{"compound": "Y5PdCu4", "space_group": "P4/mmm", "system": "(110) surface, 7.3 Å film", "method": "DFT (PBEsol)", "work function [eV]": 3.26}
{"compound": "V₃C₂(010) surface", "space_group": "#63", "system": "13.9 Å film", "method": "HSE06 hybrid DFT", "work function [eV]": 4.71}
{"compound": "Rh₂InP(100) surface", "space_group": "#59", "system": "7.1 Å film", "method": "DFT-LDA", "work function [eV]": 4.72}
{"compound": "MgRh₂Al(110) surface", "space_group": "#123", "system": "4.2 Å film", "method": "r2SCAN+SOC", "work function [eV]": 4.39}
{"compound": "HfFeNiSi2", "space_group": "I-4m2", "system": "(100) surface, 7.4 Å film", "method": "HISS", "remark": "doubtful", "work function [eV]": 4.58}
{"compound": "TiSi2-type titanium digermanide(110) surface", "system": "8.6 Å film", "method": "DFT (PBEsol)", "work function [eV]": 4.03}
{"compound": "Ru₅Rh(112̄0) surface", "space_group": "#187", "system": "5.4 Å film", "method": "DFT (PBEsol)", "work function [eV]": 4.64}
{"compound": "TaWSi", "system": "film, in (010) orientation,, about 9 Å thick ({100} on the underlying tetragonal axes), with Mo for the outermost Ta", "method": "r2SCAN meta-GGA", "work function [eV]": 4.09}
{"compound": "Ta₃Mo₄(0001) surface", "space_group": "#166", "system": "19.5 Å film", "method": "DFT (PBEsol)", "work function [eV]": 4.04}
{"compound": "Pd₂AgGa(110) surface", "space_group": "#123", "system": "8.2 Å film", "method": "DFT-LDA", "work function [eV]": 4.84}
{"compound": "Ti₂TaNbC₃(112̄0) surface", "space_group": "#160", "system": "7.7 Å film", "method": "HSE06 hybrid DFT", "work function [eV]": 3.36}
{"compound": "L12 VCo₃(111) surface", "system": "4.0 Å film", "method": "DFT (PBEsol)", "remark": "doubtful", "work function [eV]": 5.20}